First-principles data

* Cs2GaH4F (P4/mmm), cell parameters taken from Cs2AlH4F: HSE06 hybrid DFT calculated Eg (direct) 2.746 eV, median energy of optical excitations 9.654 eV